Computed values

| Formula | Space group | Case | Functional | Result |
|---|---|---|---|---|
| LaAuCu2 | R3m | (11-20) surface, 8.6 Å film | r²SCAN | work function 3.6 eV |
| Sr3Zn8Ga3 | P-1, No. 2 | - | HISS | density of states within about 0.4 eV of the Fermi level 0.327 states/eV per atom |
| Ca2Al2O5 | Ima2 | Ti substituting for Al (4-fold site), 1 in 8 | r²SCAN | lattice constant a 14.68 Å; lattice constant b 5.358 Å; lattice constant c 5.235 Å; mean distance from the doped site to its 4 nearest neighbours 1.906 Å; change in volume per atom 1.372 % |
| CuO2F2 | C2/m, No. 12 | Sn substitutional on Cu (Sn_Cu), 25% Sn | TASK | net spin moment of the cell 9 μB; largest spin moment on one atom 0.840 μB |